Computed values

compound & symmetry & system & theory & remark & result \\
\hline
CsRb2Ag3AsP & #160 & - & HSE06 & - & bulk modulus K 22 GPa \\
PdAsO4 & I41md & (110) surface, 4.6 Å film & r2SCAN & - & surface energy 0.55 J m⁻² \\
Mg3YCu8 & #1 & - & r2SCAN & - & N(E) within ~0.4 eV of E_F 0.443 states/eV per atom \\
Cs2TaBr6(0001) surface & #164 & 18.8 Å thick film & MS0 & - & surface energy 0.04 J m⁻² \\
Sc2Mn2SiGe & #31 & - & PBEsol+DMFT & not the ground state & calculated energy band gap 0.00 eV \\
Li2IrBr5Cl & P1 & - & r²SCAN+D3(BJ) & - & average distance from Br to its 3 nearest neighbors 2.606 Å \\
ZrNbCAs & #164 & - & PBEsol & - & N(E) within ~0.2 eV of E_F 0.183 states/eV per atom; G_VRH 130.6 GPa; polycrystalline Young's modulus (Hill) 321.0 GPa; single-crystal elastic constant C11 331.9 GPa; single-crystal elastic constant C12 106.8 GPa; single-crystal elastic constant C13 139.0 GPa \\
Zr3O & R-3c & Nb substituting for Zr, 1 in 24 & r2SCAN & - & substitution energy E_sub 0.88 eV \\